compound	symmetry	system	method	remark	result
H-passivated Si(001)-(2×1) with +3.0% biaxial in-plane strain	-	reaction H* + H* → H2(g) (recombinative desorption) with one atom from each of two neighbouring top atoms that aren't dimerised (SiH-H and SiH-H), 2.51 nm² cell	rev-vdW-DF2//r²SCAN+rVV10	r2SCAN+rVV10 missed its lab check on barriers; a lower path may exist	E$_{act}$ 2.62 eV; reverse barrier height with respect to the products in their adsorbed state 2.42 eV
monoclinic HfZrO$_4$	Pc	hydrogen interstitial defect neighboring a native oxygen interstitial, polar orthorhombic phase, Hf and Zr in alternate (001) planes, charge -1, on the O site with 2 Hf at 2.04 to 2.14 Å and 1 Zr at 2.17 Å, atom: Zr with 8 O at 2.06 to 2.31 Å, 2.2 Å from the defect	PBEsol ΔSCF on r²SCAN geometries	such values missed their lab check, which had only other elements	Zr 3d BE shift vs. pristine crystal -0.30 eV
gaseous NbO2	-	name: niobium dioxide	ωB97X-D3(BJ)	-	harmonic frequency 1 of 3 (lowest to highest) 354 cm^-1; harmonic frequency 2 of 3 (lowest to highest) 996 cm^-1; harmonic frequency 3 of 3 (lowest to highest) 1050 cm^-1
amorphous gallium-zinc oxide (1:5 Ga:Zn)	-	O atom (neighbours Ga at 1.85 Å (which has 4 O), Zn at 1.91 Å (4 O), Zn at 1.98 Å (3 O); 2.44 Å from the defect) at an O vacancy (charge 0; the missing O was bonded to 1 Ga and 3 Zn; nearest metals Zn at 1.3 Å, Zn at 1.6 Å, Zn at 1.8 Å, Ga at 2.3 Å and Zn at 3.3 Å)	LAK ΔSCF on r²SCAN geometries	not checked against measurements; a learned potential made the glass	ΔE$_B$(O 1s) with respect to the pristine-film O average -0.30 eV
NH$_3$⁺ + Ni⁻ ion-pair channel in gas-phase electron–Ni(NH$_3$) collisions	-	-	CCSD(T)//ωB97X-D3(BJ)	not checked against measurements; a ground state's spin is unsure	0 K thermochemical limit for the reaction 9.75 eV
monoclinic B$_4$C	Cm	chlorine atom occupying a carbon lattice site, on the 2a site with 4 B neighbours at a mean 1.56 Å	DD-RSH-CAM	-	no-phonon line energy for hole trapping by the defect in charge state 0 2.26 eV; Franck–Condon relaxation energy on hole trapping by the 0 charge state 0.29 eV; mean phonon energy ħω for hole capture at q = 0 76 meV; ΔE$_b$ (classical, nonradiative hole capture, q = 0) 3.39 eV; free-to-bound emission peak (radiative hole capture, initial q = 0) 1.97 eV; 300 K emission peak width (FWHM) for capture of a VBM hole by the 0 charge state 0.37 eV
the reaction chain-C6* → CCCC* + C2* on Mo(110)	-	chain-C6: a chain of bare carbon atoms	harmonic transition-state theory on RPBE//rev-vdW-DF2	-	log10 of the rate constant of the forward reaction in s⁻¹ at 200 °C 6.9; log10 of the rate constant of the forward reaction in s⁻¹ at 300 °C 8.1; log10 of the rate constant of the forward reaction in s⁻¹ at 400 °C 8.9; base-10 logarithm of the per-site reverse rate constant in s⁻¹ at 300 °C and unit coverages -0.3
interstitial O in amorphous In-Ga-Zn-O with an In:Ga:Zn atomic ratio of 1:2:1	-	at a site where it rests at charge 0 as a peroxide ion, with O bonded to Ga at 1.89 Å, Zn at 2.09 Å, and O bonded to Zn at 2.03 Å, In at 2.16 Å	HSE06 hybrid DFT	a learned potential made the glass; not checked against measurements, and a related check on crystals missed; a single hole may be bound too weakly; one site in one model; a lower form of another sort isn't counted	charge-state transition level (0/-) under the CBM 0.29 eV; charge-state transition level (-/2-) under the CBM 1.95 eV; charge-state transition level (0/-) referenced to the VBM 2.59 eV; charge-state transition level (-/2-) referenced to the VBM 0.93 eV
zinc-blende SiGe	F-43m	interstitial Ni, an ordered alloy, in its lowest form at each charge	HSE06 hybrid DFT	not checked against measurements	relaxation volume ΔV$_{rel}$ of the 0 charge state 5.4 Å3; formation energy sensitivity to equibiaxial tensile strain in the (001) plane for the defect with charge 0, ∂E$_{form}$/∂ε -37 meV/%; strain derivative of the defect formation energy for uniaxial stress along [110] (tensile strain positive), charge state 0, minimum over defect orientations -25 meV/%; dE_f/dε for uniaxial stress ∥ [110] (ε > 0 in tension, q = 0, max. over orientations) -11 meV/%
the gas-phase dissociative electron attachment e⁻ + SbFBr → SbF + Br⁻	-	-	CCSD(T)//ωB97X-D3(BJ)	not checked against measurements	0 K thermochemical limit for the reaction -0.56 eV
an isolated pair of neutral Nb and Xe atoms	-	lowest electronic state found	scalar-relativistic r²SCAN	-	splitting between the two lowest-energy electron configurations found (R = 2.2 Å) 0.77 eV; splitting between the two lowest-energy electron configurations found (R = 2.4 Å) 0.89 eV; splitting between the two lowest-energy electron configurations found (R = 2.6 Å) 0.67 eV; splitting between the two lowest-energy electron configurations found (R = 2.8 Å) 0.48 eV; splitting between the two lowest-energy electron configurations found (R = 3 Å) 0.33 eV
clean anatase TiO$_2$(001)	-	surface Ti atom (bonded to 5 O; 0.6 Å below the surface's top heavy atom; one of 9 alike)	HSE06 ΔSCF on r²SCAN+rVV10 geometries	the real surface's full reconstruction is left out; its calibration, in a metal, may not carry over; less sure, as electrons probably drifted into a level that the hole pulls down; less sure for a transition metal in a compound	vacuum-referenced Ti 2p3/2 core-level binding energy calibrated against one experimental peak 462.69 eV